r2SCAN meta-GGA run on Ga dangling bond (backed by two As and one O) with Si in place of the Ga near the interface of Al2O3 on cation-terminated In0.5Ga0.5As(001), interface 2: In0.5Ga0.5As(001)/Al2O3, lower In0.5Ga0.5As face, cation termination, 0.3 Å into In0.5Ga0.5As (remark: one site in one model; not checked against measurements) finished: passivation reaction energy (negative if exothermic) exchanging atoms with Si and α-Ga (Fermi level at mid-gap of In0.5Ga0.5As) = 0.10 eV
CCSD(T)//ωB97X-D3(BJ) run on bimolecular gas-phase exchange Ti(CH3)Cl3 + BCl3 → TiCl4 + BCl2CH3 (remark: not checked against measurements; its basis overbinds saddles with such heavy atoms, so the barrier is probably too low) finished: activation enthalpy at 298 K relative to the separated reactants on the singlet surface = 73.6 kJ/mol
optB88-vdW on rev-vdW-DF2 geometries run on unpassivated (110) face of rutile-structured TiO2, ordered monolayer of the phosphonic acid C6H6F9O3P (R-PO(OH)2 → RPO3H* + H*, R = 1H,1H,2H,2H-perfluorohexyl, H* on a surface anion) (remark: this kind of calculation missed its lab check; sensitive to the slab's thickness; at one density or more, protons moved, so the layer isn't quite the equation's product) finished: energetically most favorable coverage on a per-molecule basis (out of 2.09, 2.61 and 3.49) = 2.09 molecules/nm²
r2SCAN meta-GGA run on CdS in F-43m, in tension along [100], other stresses relaxed (remark: on a k-mesh that may miss the band edges; past the first instability in r2SCAN) finished: calculated energy gap Eg at tensile strain ε = 40% = 0.00 eV, calculated energy gap Eg at tensile strain ε = 42.5% = 0.00 eV, calculated energy gap Eg at tensile strain ε = 45% = 0.00 eV, calculated energy gap Eg at tensile strain ε = 47.5% = 0.00 eV, calculated energy gap Eg at tensile strain ε = 50% = 0.00 eV, calculated energy gap Eg at tensile strain ε = 52.5% = 0.00 eV